When GaPt₅Si (P4/mmm, tetragonal) is calculated with r2SCAN, the L* (CIELAB colour) is 82, the a* coordinate in CIELAB color space is 1, the color parameter b* is -1 and the CIELAB chroma is 2.